crystal; symmetry; system; functional; remark; result
amorphous InGaZnO4; -; "Zn atom (bonded to 6 O; to 4 O without the defect; 2.45 Å from the defect) at interstitial H (charge +1; as a hydroxyl; nearest metals Zn at 2.5 Å, Zn at 2.5 Å, In at 2.6 Å, In at 2.8 Å and In at 3.1 Å)"; LAK on r²SCAN geometries; "such values missed their lab check; a learned potential made the glass; includes a lasting rearrangement of the glass"; quadrupole coupling C_Q of ⁶⁷Zn -21.3 MHz
3C-SiC (F-43m) with As on 1.56% of the C sites (7.6×10²⁰ cm⁻³); -; periodic array of neutral dopants, at the undoped r2SCAN lattice, no spin-orbit coupling; HSE06 on r²SCAN geometries; not checked against measurements; "band velocity relative to the undoped band's (corrected for the array's band folding, at the Fermi surface) 1.02; spectral weight kept by the unfolded band (at the Fermi surface) 92 %; share of the band on As (at the Fermi surface) 1.9 %; share of the band on the replaced atom before doping (at the Fermi surface) 0.4 %"
bare W(110); -; "reaction [S]* + SiH2(NEt2)2 → NEt2* + [S]SiH2(NEt2) (SiH2(NEt2)2 = bis(diethylamino)silane) at a full inhibitor layer of butanethiol (bound by BuSH → C4H9* + S* + ½ H2; 2.7 per nm²), 1.48 nm² cell, gas at 10 Pa"; transition-state theory on rev-vdW-DF2//r²SCAN+rVV10; "not checked against measurements; from a constrained structure, not a true saddle; with estimated vibrations"; log10 of the rate constant of the reaction from the adsorbed state in s⁻¹ (250 °C) -18.2
amorphous Si2N2O; -; reaction Si-O + H2 → Si-H + H-O of one molecule with one Si-O bond, at one 1.63 Å bond picked for a low transition state, with the attacked Si bonded to 3 O and 1 N, and the leaving O to 2 Si at an angle of 120° to the bond, with the molecule beside it, before it reacts; r²SCAN+rVV10; a learned potential made the glass; "Bader charge of the attacked Si 3.19 e; Bader charge of the leaving O -1.63 e; Bader charge of the molecule's attacking H -0.03 e; Bader charge of the transferred H 0.03 e"
MnP-type PtSi; -; -; RPBE; -; change in relaxed volume from rev-vdW-DF2's 2.1 %
amorphous SiO2 with one OH group to six Si (modelled as Si36O75H6); -; reaction Si-OH + HCl → Si-Cl + H2O of one molecule with one Si-OH bond, at one 1.61 Å bond picked for a low transition state, with the attacked Si bonded to 4 O, and the leaving O to 1 H and 1 Si at an angle of 125° to the bond; r²SCAN on r²SCAN+rVV10 geometries; "the same calculation in r2SCAN+rVV10 missed its lab check on reaction energies; the glass is a bond-switching model"; reaction energy (from the free gas and the empty glass, with the by-product removed to the gas, negative if favourable) 0.47 eV
the reaction CH3CCH2* → CH2CCH2* + H* on Al/Ir-terminated IrAl(110); -; -; harmonic transition-state theory on r²SCAN+rVV10//rev-vdW-DF2; the same calculation in rev-vdW-DF2 missed its lab check on barriers; "log10 of the forward rate constant in s⁻¹ (200 °C) 6.4; log10 of the forward rate constant in s⁻¹ (300 °C) 7.5; log10 of the forward rate constant in s⁻¹ (400 °C) 8.3; log10 of the backward rate constant in s⁻¹ (300 °C, per site at unit coverages) 5.9"
wurtzite ZnO; No. 186; substitutional Sc impurity at the Zn site, direction-averaged, q = +1, n_def = 1e20 cm⁻³, carrier-phonon scattering not included; HSE06 (partly with r²SCAN force constants) + T-matrix and Boltzmann transport; "the same calculation in r2SCAN missed its lab check on dopants that give free carriers; the defect's scattering is probably a little low"; "reduction of the lattice thermal conductivity at 300 K 12 %; added thermal resistivity at 300 K 2.6 m K/kW"
free pair of neutral potassium and lanthanum atoms; -; zero of energy at infinitely separated atoms, lowest electronic state obtained; scalar-relativistic MP2; not checked against measurements; "interaction energy (1 Å apart) 184.5 eV; interaction energy (1.1 Å apart) 126.1 eV; interaction energy (1.2 Å apart) 86.91 eV; interaction energy (1.3 Å apart) 61.71 eV; interaction energy (1.4 Å apart) 44.10 eV; interaction energy (1.5 Å apart) 31.89 eV"
a bilayer of H-MoSTe (S-Mo-Te from the bottom) on WSe2 in AbA AbA stacking; -; sites lettered from the bottom, anions in capitals, strained to a common lattice; rev-vdW-DF2; not checked against measurements; electrostatic potential step (vacuum above minus below) 1362.9 mV
transition state of the gas-phase protolysis Rh(cod)Cp + HCOOH → Rh(HCOO)(cod) + CpH; -; "singlet path; cod: 1,5-cyclooctadiene"; ωB97X-D3(BJ); -; "magnitude of the imaginary frequency 1471 cm-1; total Hirshfeld charge on the first reactant's atoms 0.11 e"
K/h-BN free-standing monolayer with a pentagon-heptagon grain boundary, tilt angle 21.8°, homoelemental B-B bonds (one K atom); -; -; rev-vdW-DF2 on r²SCAN+rVV10 geometries; not checked against measurements; "barrier to pass through the sheet from where it lands (from above) 8.21 eV; barrier to pass through the sheet from where it lands (from below) 8.08 eV"
Co2 cluster adsorbed on the bare WC(0001) surface with W termination; -; most stable cluster geometry obtained, surface reaction not included; r²SCAN+rVV10; this method missed its lab check; "binding energy per atom against isolated adatoms (positive if bound) -0.07 eV; energy to detach one atom as an isolated adatom -0.14 eV; binding energy per atom against free atoms (positive if bound) 4.37 eV"
Hf-substituted perovskite SrTiO3 (1 Hf on Ti sites per 4 formula units); -; (110) film, 0% epitaxial strain, P1 structure; PBEsol; "not checked against measurements; for one orientation of the dopants"; "strain energy relative to the stress-free cell 2.7 meV per formula unit; mean in-plane stress (positive if tensile) -0.7 GPa"
the gas-phase dissociative electron attachment e⁻ + TiCl3(OiPr) → TiCl3⁻ + OiPr; -; -; B2GP-PLYP-D3(BJ)//ωB97X-D3(BJ); not checked against measurements; thermochemical threshold energy at 0 K 2.45 eV
(110)-oriented SrTiO3/CaZrO3 perovskite superlattice; -; 1 and 1 cation planes in turn, stress-free, space group Ccc2; DD-PBE0 on r²SCAN+rVV10 geometries; not checked against measurements; calculated band gap 4.9 eV